| Compound | Symmetry | Case | Functional | Remark | Result |
|---|---|---|---|---|---|
| MoTi2ZrGe8 | C222 | - | GGA-PBEsol | - | E_f -0.5 eV atom⁻¹ |
| CuFeK2C6N6 | P-1 | neutral missing nitrogen atom (site 3 of 3), 32-atom cell | HSE06 hybrid DFT | doubtful | calculated widest band gap in the vicinity of the Fermi level 1.320 eV |
| Al2ZnAg9 | P4/mmm | copper-on-silver substitution (site 3 of 4), 1 in 18 | r2SCAN meta-GGA | doubtful: the k-mesh, or the interpolation on it, may be too coarse | a-axis length 4.076 Å; unit cell dimension c 11.81 Å |
| Mn4AuC2As | P-6m2 | - | r2SCAN meta-GGA | - | a-axis length 2.989 Å; unit cell dimension c 12.22 Å; theoretical density 9.055 g/cm^3; nearest-neighbor distance averaged over all atoms 2.171 Å; minimum nearest-neighbour distance 1.997 Å |
| PdCo5 | P-3m1 | (10-10)-oriented surface, 4.4 Å film | r2SCAN meta-GGA | - | net spin moment 1.7 μB per atom |
| GaZr2C | R-3m | cadmium-on-gallium substitution, 14.3% Cd | r2SCAN meta-GGA | - | a-axis length 3.334 Å; unit cell dimension c 21.28 Å; mean dopant–neighbour distance over the 12 closest atoms 3.172 Å; change in cell volume per atom 1.240 % |
| MoTaV2S8 | P-6m2 | - | r²SCAN+D3(BJ) | - | DOS within ~0.4 eV of EF 0.264 states/eV per atom; near-EF spin polarization -32.39 %; maximum local spin moment 0.982 Bohr magnetons |
| ZnRu2YLa | Imm2 | neutral yttrium-on-zinc antisite, 30-atom cell, from the pure elements | HSE06 hybrid DFT | doubtful: it includes the strain energy of another functional's geometry | defect formation energy 0.5 eV |
| MnCsAs | P4/nmm | aluminum-on-manganese substitution, 1 in 8 | GGA-PBEsol | doubtful: the cell's symmetry or starting geometry may have kept it from a lower structure | DOS within ~0.4 eV of EF 0.372 states/eV per atom; near-EF spin polarization 9.02 %; net spin magnetisation per cell 5.059 Bohr magnetons |
| In5Co | I4/mcm | (100)-oriented surface, 3.5 Å film | GGA-PBEsol | - | surface energy σ 0.8 J/m^2 |
| B2 RuAl | Pm-3m | Co substituting for Ru, 1 in 16 | PET-OMat-S (machine-learned potential) | - | substitution energy E_sub 0.1 eV |
| double perovskite PtNiLa2O6 | - | (010)-oriented surface, 11.3 Å film | r²SCAN+rVV10 | - | VBM depth below vacuum 5.5 eV |
| BeCdSe2 | Pmc21 | (010) surface, 13.9 Å film | HSE06 hybrid DFT | - | surface energy σ 0.4 J/m^2 |
| Rh4PtAl5 | P4/mmm | (110) surface, 6.2 Å film | HSE06 hybrid DFT | doubtful: it includes the strain energy of another functional's geometry | surface energy σ 1.9 J/m^2 |
| Zr2S3 | P-31c | titanium-on-zirconium substitution (site 2 of 3), 1 in 16 | GAM | - | DOS within ~0.4 eV of EF 0.496 states/eV per atom |
| InRh2P | Pmmn | (100)-oriented surface, 3.5 Å film | r2SCAN meta-GGA | doubtful | DOS within ~0.2 eV of EF 0.363 states/eV per atom |
| KCsCl2F2 | I4mm | rubidium-on-cesium substitution, 1 in 5 | GGA-PBEsol | - | substitution energy E_sub 0.0 eV |
| Cs2RuF2I4 | I4/mmm | - | r2SCAN meta-GGA | - | maximum local spin moment 1.670 Bohr magnetons |
| Ir4Ba3Ge16 | Fmmm | neutral missing germanium atom (site 1 of 4), 46-atom cell, from the pure elements | r2SCAN meta-GGA | - | defect formation energy 0.6 eV |
| CaSnO3 (calcium stannate) | - | thin film exposing the (110) face, about 12 Å thick (on the ordered crystal's own axes), with Sr for the outermost Ca | GGA-PBEsol | doubtful: the cells may differ in a second way, such as a distortion that only some of them made, so their differences needn't come from the stated change | VBM depth below vacuum 5.3 eV |
| CrPdNa2F7 | Imma | - | HSE06 hybrid DFT | doubtful: a missing or small moment may come from starting with too little spin, or none | net spin moment 0.1 μB per atom |
| AgW3 | Immm | - | EAM (force field) | doubtful: it relaxed to a cell whose proportions differ from the given one's by over 8% | V/N 17 Å^3/atom |
| MnS2O6F2 (manganese(II) fluorosulfate) | P-3 | two-dimensional structure, 3 layers | r²SCAN+rVV10 | - | directional harmonic mean hole mass ⟨1/mh*⟩⁻¹ 3.937 m_e; maximum local spin moment 4.438 Bohr magnetons |
| Ba5InSi2 | Fmmm | Cd substituting for In, 1 in 4 | mBEEF | - | DOS within ~0.4 eV of EF 0.781 states/eV per atom |
| Ga2CuPdCa | I-4m2 | (100)-oriented surface, 8.5 Å film | r²SCAN-L | - | calculated band gap Eg 0.0 eV |
| NbHf4TiC6 | P3m1 | vanadium-on-hafnium substitution (site 1 of 4), 1 in 16 | r²SCAN+SOC | - | substitution energy E_sub 1.8 eV |
| Hf2Cu3Ga | Fmmm | neutral Ga-on-Hf antisite (next to 10 Cu, 2 Ga and 2 Hf), 36-atom cell | r²SCAN+SOC | - | DOS within ~0.4 eV of EF 0.601 states/eV per atom |
| BaMg2MnSe4 | Cmcm | neutral Kr interstitial, 32-atom cell, from the pure elements | rMS-RPBEl | doubtful: it includes the strain energy of another functional's geometry | defect formation energy 3.3 eV |
| CdBr2 (cadmium bromide) | R-3m | two-dimensional structure, 2 layers | optB86b-vdW | - | VBM depth below vacuum 7.4 eV |
| Ni4HfMg3 | P4/mmm | (110)-oriented surface, 6.5 Å film | HISS | doubtful: it includes the strain energy of another functional's geometry | surface energy σ 1.4 J/m^2 |
| B2 RuTi | Pm-3m | - | HISS | - | DOS within ~0.4 eV of EF 0.132 states/eV per atom |
| YAgAl | P3m1 | Cu substituting for Ag, 1 in 18 | r²SCAN+D3(BJ) | - | DOS within ~0.4 eV of EF 0.503 states/eV per atom |